Simulation summary

Within PET-OMAD-S (machine-learned potential), ScRhCuSi (space group F-43m) is found to have a formation energy per atom of -0.66 eV atom⁻¹. Ag3Co4Si4 (space group I-43m) was studied in DFT-LDA (remark: doubtful: it includes the strain energy of another functional's geometry), where its formation energy per atom equals -0.12 eV atom⁻¹. the La-Zn-Cd compound La3ZnCd2 (space group P4/mmm) was studied in DFT-LDA, where its formation energy per atom equals -0.32 eV atom⁻¹. PbAsO2I (space group Cmcm) was studied in DFT (PBEsol), where its formation energy per atom equals -1.08 eV atom⁻¹. the Mg-Zr-In compound Mg2ZrIn (space group P4/mmm) was studied in HSE06 hybrid DFT, where its formation energy per atom equals -0.25 eV atom⁻¹. Sn2AsS (space group R-3m) was studied in SCAN+rVV10, where its formation energy per atom equals -0.16 eV atom⁻¹. TiVMoTe6 (titanium vanadium molybdenum telluride) (space group Cm) was studied in r²SCAN+SOC (remark: doubtful: it includes the strain energy of another functional's geometry), where its formation energy per atom equals -0.44 eV atom⁻¹. Within MACE-MPA-0+D3(BJ) (machine-learned potential), MgCd2O3 (magnesium cadmium oxide) (space group Cc) is found to have a formation energy per atom of -1.71 eV atom⁻¹. GaAlAsN (space group Pmc21) was studied in DFT (PBEsol), where its formation energy per atom equals -0.47 eV atom⁻¹. AlB2N3 (space group Imm2) was studied in PET-OMAD-S (machine-learned potential), where its formation energy per atom equals -1.19 eV atom⁻¹. Pt6ZnSb (platinum zinc antimonide) (space group Fm-3m) was studied in HSE06 hybrid DFT, where its formation energy per atom equals -0.42 eV atom⁻¹. Cu2CdVS2Se2 (space group Fmm2) was studied in SevenNet-0 (machine-learned potential), where its formation energy per atom equals -0.47 eV atom⁻¹.